DFT results

Sc3GeSe2 (Immm), -1.5% uniaxial strain along [100] by TM → mean density of states in a window of roughly ±0.2 eV centred on EF 0.329 states/eV per atom, total energy per atom referenced to zero strain 1.796 meV per atom, σ (uniaxial, tension positive) -1.710 GPa
hexagonal AuB3 (P-6m2) by MS-B86bl → mean density of states in a window of roughly ±0.2 eV centred on EF 0.048 states/eV per atom
CrB (Pnma) by optB88-vdW → mean density of states in a window of roughly ±0.2 eV centred on EF 0.843 states/eV per atom
tetragonal CrWNb4 (P4/mmm) by BLYP → mean density of states in a window of roughly ±0.2 eV centred on EF 1.011 states/eV per atom
tetragonal Pt4Rh3Ru (P4/mmm) by HSE12 → mean density of states in a window of roughly ±0.2 eV centred on EF 0.698 states/eV per atom
tetragonal IrSc2Mg (P4/mmm), using the MgSc2Ni cell parameters by r2SCAN → mean density of states in a window of roughly ±0.2 eV centred on EF 0.630 states/eV per atom, isotropically averaged Drude plasma energy 3.589 eV, ab-plane unscreened plasma frequency 3.989 eV, Drude ħω_p (c-axis component) 2.612 eV, orientation-averaged ρλ product 15.24 10⁻¹⁶ Ω m², in-plane ρλ product 12.93 10⁻¹⁶ Ω m²
tetragonal CuRu2Sc3 (P4/mmm), using the Ti3Ru2Cu cell parameters by TPSS → mean density of states in a window of roughly ±0.2 eV centred on EF 0.548 states/eV per atom
tetragonal Zn2AgAu3 (P4/mmm) by LDA → mean density of states in a window of roughly ±0.2 eV centred on EF 0.243 states/eV per atom
Zr3Ga (Pm-3n), on the lattice of Ti3Ga by PBEsol → mean density of states in a window of roughly ±0.2 eV centred on EF 0.923 states/eV per atom
tetragonal Al4CuAg (P4/mmm) by r2SCAN → mean density of states in a window of roughly ±0.2 eV centred on EF 0.240 states/eV per atom
1T-TiS2 (P-3m1) by vdW-DF3-opt1 → mean density of states in a window of roughly ±0.2 eV centred on EF 0.190 states/eV per atom, mean Fermi speed 3.080 10⁵ m/s
cubic IrRuMoMg (F-43m), using the MgTaRuIr cell parameters by TPSS → mean density of states in a window of roughly ±0.2 eV centred on EF 1.329 states/eV per atom, mean Fermi speed 1.982 10⁵ m/s, maximum site-projected spin moment 0.000 μ_B
AgCu3 (Pmmm) by LDA → mean density of states in a window of roughly ±0.2 eV centred on EF 0.272 states/eV per atom, mean Fermi speed 10.51 10⁵ m/s
trigonal Al3NiCuRu (P3m1) by LDA → mean density of states in a window of roughly ±0.2 eV centred on EF 0.497 states/eV per atom
Ti2ZrS4Se2 (P3m1) by vdW-DF-cx → mean density of states in a window of roughly ±0.2 eV centred on EF 0.209 states/eV per atom
MoCr7 (I4/mmm), -1% biaxial strain in the (001) plane by SCAN → mean density of states in a window of roughly ±0.2 eV centred on EF 0.610 states/eV per atom